DFT results

Compound & Symmetry & System & Method & Magnetic moment [μB per atom] \\
\hline
TaVGe & P$\bar{6}$2m, #189 & - & BLYP & 0.38 \\
monoclinic VTe2 & C2/m & sheet, 2 layers & HSE06+D3(BJ) & 0.46 \\
Co$_{2}$Pt$_{3}$Ni & P$\bar{3}$m1, #164 & - & PBEsol+SOC & 0.86 \\
GdPd$_{2}$Si$_{2}$ & Fmmm, #69 & - & HSE & 1.43 \\